With HSE06-D3//r2SCAN+rVV10, we obtain for WF<sub>6</sub> on hydroxylated MgO(111) bearing 13.1 bridging OH groups per nm² (coverage 1.09 per nm², reacted: split into WOF5 (with O from the surface, unbound) and F (on Mg), 1 W-F bond opened) (remark: not checked against measurements; other products may be lower) a reactive adsorption energy from the gas (negative if exothermic) of -2.53 eV.
With r2SCAN+rVV10, we obtain for SiMe3F adsorbed on bare monoclinic ZrO2(-111) (coverage 0.75 per nm², reacted: split into SiC3H9 (on O) and F (on Zr), 1 Si-F bond opened) (remark: not checked against measurements; other products may be lower) a reactive adsorption energy from the gas (negative if exothermic) of -2.10 eV.
With r2SCAN+rVV10, we obtain for CF3C(OH)=CHC(O)CF3 adsorbed on the bare Ti(0001) surface (coverage 0.84 per nm², reacted: split into C5HO2F4 (on Ti), 2 × F (on Ti) and H (on Ti), 1 O-H and 2 C-F bonds opened) (remark: this method missed its lab check; the slab's magnetism is unchecked; the slab's magnetism is probably much exaggerated; other products may be lower) a reactive adsorption energy from the gas (negative if exothermic) of -11.05 eV.
Calculations on the BCl<sub>3</sub> + bare rutile GeO<sub>2</sub>(110) system (coverage 0.93 per nm², reacted: split into BCl2 (on O) and Cl (on Ge), 1 B-Cl bond opened) with rev-vdW-DF2//r2SCAN+rVV10 (remark: not checked against measurements; depends on the slab's thickness; other products may be lower) yield a reactive adsorption energy from the gas (negative if exothermic) of -1.75 eV.
With r2SCAN+rVV10, we obtain for adsorbed ClF<sub>3</sub> on the Si<sub>0.5</sub>Ge<sub>0.5</sub>(100)-2×1 surface with singly Cl-terminated dimers (one Cl per dimer atom) (coverage 0.82 per nm², reacted: split into Cl (on Si) and 3 × F (on Si), 3 Cl-F bonds opened) (remark: not checked against measurements; one random arrangement of the alloy; other products may be lower) a reactive adsorption energy from the gas (negative if exothermic) of -10.65 eV.
With ωB97M-V//r2SCAN+rVV10, we obtain for XeF2 adsorbed on fluorinated bixbyite Y2O3(111), with 3.1 bridging F per nm² (coverage 0.52 per nm², reacted: split into Xe (on Y) and 2 × F (on Y), 2 Xe-F bonds opened) (remark: not checked against measurements; other products may be lower) a reactive adsorption energy from the gas (negative if exothermic) of -3.86 eV.
With rev-vdW-DF2//r2SCAN+rVV10, we obtain for AlEt3 adsorbed on bare GaN(10-10) (coverage 1.01 per nm², reacted: split into AlC2H5 (on Ga and N) and 2 × C2H5 (on Ga), 2 Al-C bonds opened) (remark: not checked against measurements; counts from the monomer, though the vapour can be largely dimers; other products may be lower) a reactive adsorption energy from the gas (negative if exothermic) of -3.47 eV.
With r2SCAN+rVV10, we obtain for InMe3 adsorbed on InP(100)-(2×2), ending in P dimers with one H each (coverage 0.72 per nm², reacted: split into InC2H6 (on P) and CH3 (on P), 1 In-C bond opened) (remark: not checked against measurements; other products may be lower) a reactive adsorption energy from the gas (negative if exothermic) of -2.26 eV.
With r2SCAN+rVV10, we obtain for O<sub>2</sub> on Si-H- and NH-terminated β-Si<sub>3</sub>N<sub>4</sub>(0001) (6.0 and 6.0 per nm², respectively) (coverage 0.67 per nm², reacted: O2H (with H from the surface, on Si)) (remark: not checked against measurements; other products may be lower) a reactive adsorption energy from the gas (negative if exothermic) of -2.46 eV.
Calculations on hexafluoroacetylacetone (enol) adsorbed on bare monoclinic HfO2(001) (coverage 0.95 per nm², reacted: split into C5HO2F6 (on Hf and O) and H (on O), 1 O-H bond opened) with ωB97M-V//r2SCAN+rVV10 (remark: not checked against measurements; the surface is metastable, as it has a lower form; other products may be lower) yield a reactive adsorption energy from the gas (negative if exothermic) of -4.59 eV.
With rev-vdW-DF2, we obtain for WCl<sub>5</sub> on clean C54-TiSi<sub>2</sub>(001) (coverage 0.64 per nm², reacted: split into WCl4 (on Si and Ti) and Cl (on Ti), 1 W-Cl bond opened) (remark: not checked against measurements; the thin slab distorts; the surface is metastable, as it has a lower form; other products may be lower) a reactive adsorption energy from the gas (negative if exothermic) of -7.12 eV.
Calculations on BCl<sub>3</sub> adsorbed on bare Si(111), with adatoms and rest atoms (2×2) (coverage 0.65 per nm², reacted: split into BCl2 (on Si) and Cl (on Si), 1 B-Cl bond opened) with rev-vdW-DF2//r2SCAN+rVV10 (remark: the same calculation in r2SCAN+rVV10 missed its lab check; other products may be lower) yield a reactive adsorption energy from the gas (negative if exothermic) of -1.80 eV.